orthorhombic ClOV [Pmmn], neutral Ar interstitial (Ar(i)), (001)-oriented, in-plane biaxial strain of +1.5%, supercell size 24 atoms / rVV10 / net spin magnetisation per cell 16 μB / largest on-site spin moment 1.535 μB
GaS, neutral Ga vacancy in a sheet, 36-atom cell / PBE+D3(BJ) / net spin magnetisation per cell 1 μB / largest on-site spin moment 0.159 μB
cubic Ge3N4 [I-43d], neutral F interstitial (F(i)), 28 atoms per supercell / PBEsol (remark: doubtful) / net spin magnetisation per cell 1 μB
Ga2SeS [P3m1], Br substituting for Se (site 2 of 2), 1 in 8 / PBEsol+D3(BJ) (remark: doubtful: the moment doesn't fit the electron count, so bands are partly filled on this k-mesh) / net spin magnetisation per cell 0.556 μB / largest on-site spin moment 0.091 μB
spinel MgGa2O4 [Fd-3m], neutral Mg vacancy, 28-atom cell / LDA / net spin magnetisation per cell 2 μB / largest on-site spin moment 0.497 μB
Li2MnNiO4 [I-4m2], neutral Ni-on-Mn antisite, 32-atom cell / PBEsol (remark: doubtful) / net spin magnetisation per cell 11.93 μB
orthorhombic BrCl7Li2MnNa4 [Pmm2], close dopant pair / r2SCAN / net spin magnetisation per cell 10 μB / largest on-site spin moment 4.465 μB
hexagonal O3Y2 [P-3m1], N replacing O (N(O)) (6-fold site), 11.1% N substitution / PBE / net spin magnetisation per cell 1 μB / largest on-site spin moment 0.505 μB
orthorhombic Ba3HfO9Ti2 [Pmm2], K replacing Ba (K(Ba)) (site 1 of 2), sublattice concentration 1/6 / PBE (remark: doubtful: the moment doesn't fit the electron count, so bands are partly filled on this k-mesh) / net spin magnetisation per cell 0.627 μB / largest on-site spin moment 0.093 μB
KLiTe [P4/nmm], Co substituting for Li, under +1.5% of biaxial strain in the (001) plane, 25% Co / mBJ / net spin magnetisation per cell 2 μB / largest on-site spin moment 1.932 μB
orthorhombic LaLiO6Ti2 [Pmm2], Nb replacing Ti (Nb(Ti)), sublattice concentration 1/8 / PBEsol (remark: doubtful) / net spin magnetisation per cell 0.449 μB / largest on-site spin moment 0.044 μB
rhombohedral NiO [R-3m], neutral O monovacancy (V(O)), 28 atoms per supercell / PBEsol / net spin magnetisation per cell 0.000 μB / largest on-site spin moment 1.263 μB
Al4SiO8 [C2/m], N substituting for O (next to 4 Al), 6.25% N / PW91 / net spin magnetisation per cell 1 μB / largest on-site spin moment 0.454 μB
tetragonal SiTiY [P4/nmm], neutral Ti monovacancy (V(Ti)), 24 atoms per supercell / r2SCAN (remark: doubtful) / net spin magnetisation per cell 3.736 μB
Bi3InS3Se3 [Cm], P substituting for Se (next to 6 Bi), 1 in 9 / HSE06 (remark: doubtful) / net spin magnetisation per cell 0.500 μB / largest on-site spin moment 0.077 μB
NbCoPb [Imm2], Fe substituting for Co, under +3% of biaxial strain in the (110) plane, 12.5% Fe / PBEsol (remark: doubtful: the moment doesn't fit the electron count, so bands are partly filled on this k-mesh) / net spin magnetisation per cell 0.899 μB / largest on-site spin moment 0.850 μB
willemite-II N4Si3 [I-43d], Sb replacing Si (Sb(Si)), 16.7% Sb substitution / HSE06 (remark: doubtful) / net spin magnetisation per cell 0.037 μB / largest on-site spin moment 0.007 μB
AlO3Sc perovskite [Pnma], As replacing O (As(O)) (site 1 of 2), 4.17% As substitution / PBE (remark: doubtful) / net spin magnetisation per cell 0.999 μB
Ba2ZnN2 [Immm], C substituting for N, under -1% of biaxial strain in the (100) plane, 10% C / PBE+D3(BJ) / net spin magnetisation per cell 1 μB / largest on-site spin moment 0.270 μB
Hf3TiSe8 [P2/m], neutral Se vacancy (site 2 of 4), 24-atom cell / PBE+D3(BJ) (remark: doubtful: the moment doesn't fit the electron count, so bands are partly filled on this k-mesh) / net spin magnetisation per cell 1.416 μB / largest on-site spin moment 0.202 μB
Ga3Al2P2As3 [Imm2], Fe substituting for Ga (site 2 of 2), 6.67% Fe / rSCAN / net spin magnetisation per cell 5 μB / largest on-site spin moment 3.437 μB
Sb2SeTe2, neutral Sb monovacancy (V(Sb)) in a sheet, 35 atoms per supercell / PBEsol (remark: doubtful) / net spin magnetisation per cell 0.911 μB
trigonal Al3As8Ga5 [P3m1], neutral Ga monovacancy (V(Ga)) (site 4 of 5), 48 atoms per supercell / RPBE (remark: doubtful) / net spin magnetisation per cell 1.012 μB
rhombohedral Al8AsP4Sb3 [R3m], neutral Sb monovacancy (V(Sb)), 32 atoms per supercell / PBEsol+D3(BJ) (remark: doubtful) / net spin magnetisation per cell 0.323 μB / largest on-site spin moment 0.028 μB
monoclinic C [C2/m], neutral monovacancy (V(C)) (site 1 of 2), 36 atoms per supercell / LDA (remark: doubtful: the moment doesn't fit the electron count, so bands are partly filled on this k-mesh) / net spin magnetisation per cell 0.930 μB / largest on-site spin moment 0.091 μB
Ga6PAs5 [P3m1], Si substituting for As (site 1 of 5), 5% Si / PBEsol (remark: doubtful: the moment doesn't fit the electron count, so bands are partly filled on this k-mesh) / net spin magnetisation per cell 0.504 μB / largest on-site spin moment 0.039 μB
rhombohedral B6P [R-3m], neutral B monovacancy (V(B)) (next to 5 B and 1 P), 28 atoms per supercell / PW91 (remark: doubtful) / net spin magnetisation per cell 0.391 μB / largest on-site spin moment 0.076 μB
Ga2Al2GeO8 [Cm], neutral Al vacancy (6-fold site), 26-atom cell / revPBE / net spin magnetisation per cell 3 μB / largest on-site spin moment 0.684 μB
rhombohedral CaCl6Rb2Sn [R3], neutral Cl monovacancy (V(Cl)) (site 1 of 2), 30 atoms per supercell / PBEsol / net spin magnetisation per cell 1 μB / largest on-site spin moment 0.323 μB
tetragonal BN [I-4m2], C replacing N (C(N)), (001)-oriented, in-plane biaxial strain of -2%, 1 of 16 sites doped / PBE (remark: doubtful) / net spin magnetisation per cell 0.151 μB / largest on-site spin moment 0.023 μB
orthorhombic BC7Cs [Amm2], neutral B monovacancy (V(B)), 36 atoms per supercell / PBEsol / net spin magnetisation per cell 1 μB / largest on-site spin moment 0.203 μB
tetragonal F2V [P42/mnm], neutral H interstitial (H(i)), (001)-oriented, in-plane biaxial strain of +0.5%, supercell size 24 atoms / PBEsol / net spin magnetisation per cell 23 μB